| Crystal | System | Method | Ti–O(ligand) distance (mean) [Å] | ⟨r(Ti–O_oxo)⟩ [Å] | Average titanium–hydroxide bond distance [Å] | Total number of HBs donated to the outer solvating waters | H-bond count with outer waters (solute as acceptor) |
|---|---|---|---|---|---|---|---|
| aqueous [TiO(H3SiO4)2(OH)2]²⁻ | square pyramidal, singlet, ligand bound by 2 O, protonated at O ×6; ligand, in any protonation state: silicate | B3LYP-D4/C-PCM with 12 explicit outer waters | 2.017 | 1.668 | 1.994 | 3 | 8 |